{"formula": "PdZrSc2", "sg": "#123", "xc": "r²SCAN", "unit-cell parameter a [Å]": 3.317, "lattice constant c [Å]": 7.542, "crystallographic density Dx [g/cc]": 5.755, "average nearest-neighbor distance ⟨dNN⟩ [Å]": 2.929, "minimum distance between any two atoms [Å]": 2.840}
{"formula": "Cu3ZrHf", "sg": "#63", "xc": "PET-MAD-S 1.6 (machine-learned potential)", "formation energy per atom [eV per atom]": -0.1}
{"formula": "Ga3Ba2Si", "sg": "#69", "case": "Al replacing Si (Al_{Si}), on 1 of 4 sublattice sites", "xc": "SevenNet-0 (machine-learned potential)", "substitution energy [eV]": 0.3}
{"formula": "ordered In0.75Ga0.25Se0.75S0.25", "case": "neutral vacancy on the Se sublattice (V_{Se}) (site 3 of 3) in a sheet, 32 atoms/cell", "xc": "HSE06", "remark": "doubtful", "VBM depth below vacuum [eV]": 5.9}
{"formula": "CdAs2", "sg": "#98", "case": "Bi replacing As (Bi_{As}), on 1 of 16 sublattice sites", "xc": "r2SCANh", "computed largest energy gap near the Fermi level [eV]": 0.941, "computed energy of the lowest unoccupied state relative to the highest occupied state [eV]": 0.941, "lab value": "undoped CdAs2 (I4122): band gap 1.0 eV (approximate value, crystalline)"}
{"formula": "Ga2In5AsSb6", "sg": "#8", "xc": "r²SCAN", "unit-cell parameter a [Å]": 19.60, "cell parameter along the b axis [Å]": 4.507, "lattice constant c [Å]": 11.03, "β (conventional cell) [degrees]": 111.8}
{"formula": "FeTiO4", "sg": "#119", "case": "Os replacing Fe (Os_{Fe}), on 1 of 5 sublattice sites", "xc": "PBEsol", "remark": "doubtful", "substitution energy [eV]": 0.3}
{"formula": "GeSe2", "sg": "#122", "case": "neutral vacancy on the Ge sublattice (V_{Ge}), germanium-rich, 30 atoms/cell", "xc": "PBEsol", "formation energy E_f [eV]": 1.9}
{"formula": "SrCsTeF", "sg": "#129", "xc": "SCAN0", "atomic volume [Å³/atom]": 31}
{"formula": "AlFe3", "sg": "#225", "xc": "LDA", "density of states within about 0.4 eV of the Fermi energy [states/eV per atom]": 1.074, "degree of spin polarisation around EF [%]": -17.59, "largest atomic spin magnetic moment [Bohr magnetons]": 2.323, "lab value": "ordered moment 2.18 μB (DO3, for Fe, 300 K, Fe_II site, spin moment, corrected to perfect atomic order)"}
{"formula": "GeS2", "sg": "#137", "case": "C replacing Ge (C_{Ge}), on 1 of 8 sublattice sites", "xc": "HSE06+D3(BJ)", "computed largest energy gap near the Fermi level [eV]": 1.572, "computed energy of the lowest unoccupied state relative to the highest occupied state [eV]": 1.572, "lab value": "undoped GeS2 (amorphous): optical gap 3.07 eV (298 K, Tauc gap)"}
{"formula": "CaAlB3O7", "sg": "Cmme", "case": "neutral Al vacancy, 48-atom cell, from the pure elements", "xc": "BEEF-vdW", "remark": "doubtful: it includes the strain energy of another functional's geometry", "formation energy E_f [eV]": 11.5}
{"formula": "Te (0001)", "sg": "#152", "case": "slab thickness = 9.9 Å", "xc": "LDA", "work function Φ [eV]": 4.6, "lab value": "Te (P3121): work function 5 eV (photoelectric)"}
{"formula": "HgGeS", "case": "(11-20) film, about 9 Å thick, with Pb for the outermost Ge", "xc": "HSE06", "computed Eg (direct) [eV]": 1.302}
{"formula": "Ti2V2C3", "sg": "C2/m", "case": "(010) surface, 6.0 Å film", "xc": "PBEsol", "net magnetization [μ_B/atom]": 0.2}
{"formula": "Ruddlesden-Popper Sr2TiO4", "sg": "I4/mmm", "case": "(100) surface, 5.8 Å film", "xc": "rigid-ion Morse (force field)", "γ_surf [J/m2]": 1.1}
{"formula": "ordered Cs2S0.5Se0.5", "sg": "#166", "case": "neutral vacancy on the Cs sublattice (V_{Cs}) (10-fold site), 24-atom cell, chemical potentials of the pure elements", "xc": "SevenNet-l3i5 (machine-learned potential)", "formation energy E_f [eV]": 1.6}
{"formula": "Sn3Zr2S7Se3", "sg": "#8", "xc": "rVV10", "harmonic mean of the directional hole effective masses [m_0]": 0.720, "Hill shear modulus [GPa]": 18.56, "Hill-averaged Young's modulus [GPa]": 47.18, "Poisson's ratio (Voigt–Reuss–Hill average)": 0.271}
{"formula": "Mo6TaTi2 (001)", "sg": "#12", "case": "slab thickness = 8.2 Å", "xc": "rev-vdW-DF2", "density of states within about 0.2 eV of the Fermi energy [states/eV per atom]": 1.022}
{"formula": "rock salt InAs (110)", "sg": "#225", "case": "slab thickness = 8.0 Å", "xc": "LDA", "remark": "doubtful: it includes the strain energy of another functional's geometry", "γ_surf [J/m2]": 0.7, "lab value": "InAs (F-43m): surface energy 0.43 J/m² (single crystal, (110) face, indentation)"}
{"formula": "PtPd2Te6", "case": "(11-20) film, about 10 Å thick ({10-10} on the underlying hexagonal axes), with Se for the outermost Te", "xc": "r²SCAN", "work function Φ [eV]": 5.3}
{"formula": "Mo3NbTi2 (010)", "sg": "#38", "case": "slab thickness = 4.4 Å", "xc": "r2SCAN+SOC", "work function Φ [eV]": 4.3}
{"formula": "ordered GaSe0.75S0.25", "sg": "#8", "xc": "rev-vdW-DF2", "formation energy per atom [eV per atom]": -0.6}
{"formula": "Ge5Si2C9", "sg": "P1", "case": "Sn substituting for Ge (site 2 of 5), 1 in 15", "xc": "r²SCAN", "substitution energy [eV]": 1.2}